| Crystal | Symmetry | System | Functional | Result |
|---|---|---|---|---|
| Ga2AgSc2 | C2/m | - | MACE-MPA-0 (machine-learned potential) | volume 19.6 Å³/atom |
| ZnCdMg3S3Se2 | Cm | - | r2SCAN meta-GGA | formation energy -1.28 eV/atom |
| Cu3GaAl2Se6 | C2 | S substituting for Se (site 4 of 6), 1 in 12 | GGA-PBEsol | substitution energy -0.37 eV |
| InSiTe3 | C2/m | - | MACE-MPA-0+D3(BJ) (machine-learned potential) | lowest optical phonon at the zone centre (negative if imaginary) 34.24 cm⁻¹ |